r²SCAN with HSE06's shift run on a-SiBMgON (22.1 at.% Si, 10.1 at.% B, 5.2 at.% Mg, 58.9 at.% O and 3.8 at.% N) (remark: a learned potential made the glass) finished: calculated Tauc gap = 6.40 eV, refractive index at 633 nm = 1.535